Simulation summary

According to PET-OMat-S (machine-learned potential), the (110) surface of cobalt disilicide in P4/mmm, tetragonal (3.8 Å film) has a surface energy per unit area of 1.3 J m-2.

At the CHGNet 0.3.0+D3(BJ) (machine-learned potential) level, the (010) surface of Zn<sub>2</sub>CdMgO<sub>4</sub> in Amm2, orthorhombic (12.0 Å film) shows a surface energy per unit area of 2.0 J m-2.

According to PBE, the (001) surface of iron in Fm-3m, cubic (3.4 Å film) (remark: doubtful: it includes the strain energy of another functional's geometry) has a surface energy per unit area of 3.3 J m-2. Experimentally, Fe (δ, Im-3m) has a mean surface energy of 2.22 J/m² (high temperature, printed temperature unit doubtful).

According to PET-OMAD-S (machine-learned potential), the (100) surface of WNbSi<sub>4</sub> in C2/m, monoclinic (4.0 Å film) has a surface energy per unit area of 2.2 J m-2.

According to PBEsol, the (001) surface of GeSiO4 in P-421m (11.2 Å film) has a surface energy per unit area of 2.7 J m-2.

According to PW91, the (11-20) surface of AlAg in R-3m, rhombohedral (7.4 Å film) (remark: doubtful: it includes the strain energy of another functional's geometry) has a surface energy per unit area of 0.8 J m-2.

At the r2SCAN level, the (010) surface of α-molybdenum digermanide (5.2 Å film) (remark: doubtful: it includes the strain energy of another functional's geometry) shows a surface energy per unit area of 1.8 J m-2.

According to PET-MAD-S 1.6 (machine-learned potential), the (110) surface of Sc<sub>2</sub>CN in P4/mmm, tetragonal (6.9 Å film) has a surface energy per unit area of 1.5 J m-2.

According to PBEsol+D3, the (110) surface of α-copper indium diselenide (8.3 Å film) (remark: doubtful: it includes the strain energy of another functional's geometry) has a surface energy per unit area of 0.6 J m-2.

At the PBEsol level, the (010) surface of TaWSi4 in Cmmm (4.0 Å film) shows a surface energy per unit area of 2.5 J m-2.

At the rev-vdW-DF2 level, the (100) surface of SnCuMn<sub>2</sub> in Ama2, orthorhombic (8.6 Å film) (remark: doubtful: it includes the strain energy of another functional's geometry) shows a surface energy per unit area of 1.4 J m-2.

According to MACE-MPA-0 (machine-learned potential), the (010) surface of VNb<sub>2</sub>ScB<sub>4</sub> in Amm2, orthorhombic (6.6 Å film) has a surface energy per unit area of 2.7 J m-2.